First-principles data

- Sn₂Ag₈Mg [C2/m]: r2SCAN interband ε2 (3 eV) 6.6, interband ε2 (5 eV) 3.6
- Ga₂Ni₂Zr [P4/nmm]: r2SCAN interband ε2 (0.5 eV) 93, interband ε2 (0.75 eV) 55, interband ε2 (1 eV) 32, interband ε2 (1.25 eV) 23, interband ε2 (1.5 eV) 17, interband ε2 (2 eV) 15
- IrMn₃Ti₄ [Pmmm]: r2SCAN interband ε2 (0.5 eV) 45, interband ε2 (0.75 eV) 32, interband ε2 (1 eV) 27, interband ε2 (1.25 eV) 29, interband ε2 (1.5 eV) 31, interband ε2 (2 eV) 24
- YbRu [Pm-3m]: r2SCAN interband ε2 (0.5 eV) 46, interband ε2 (0.75 eV) 46, interband ε2 (1 eV) 30, interband ε2 (1.25 eV) 9.7, interband ε2 (1.5 eV) 9.4, interband ε2 (2 eV) 12